Computed values

FeNi₄Pt (C2/m, No. 12) by PBEsol => ρ 11.81 g/cm3, average distance from each atom to its closest neighbor 2.479 angstrom, cell parameter a 7.954 angstrom, lattice constant b 3.561 angstrom, cell parameter along the c axis 5.086 angstrom, interaxial angle β in the conventional cell 108.6 °
BiCu₂InSe₄ (I-42m, No. 121) by MS2 => ΔEf -0.22 eV atom⁻¹